Calculated properties

[MACE-MPA-0 (machine-learned potential)] K₆OSe₂ in P-3m1: volume = 29.4 Å³/atom
[HSE06 hybrid DFT] K₂PbCl₄ in C2/m, ε_biax = +1.6% in the (001) plane: volume = 33.0 Å³/atom
[EAM (force field)] TiAlMo₅ in Fmm2, P = 3 GPa: volume = 15.9 Å³/atom
[GGA-PBEsol] TaNb₁₀ in C2/m, ε_biax = +1.5% in the (001) plane: volume = 17.6 Å³/atom
[r2SCAN meta-GGA] Ti₆AgAu in Pm-3: volume = 16.6 Å³/atom
[r2SCAN meta-GGA] SrIn₂As₂ in R-3m: volume = 28.6 Å³/atom
[r2SCAN meta-GGA] Ti₅Co₂ in C2/c, uniaxial strain ε = -1% along [010]: volume = 15.2 Å³/atom
[PET-MAD-S 1.6 (machine-learned potential)] Ca₄MgCdP₂As₂ in Cm, ε_biax = +0.5% in the (001) plane: volume = 24.7 Å³/atom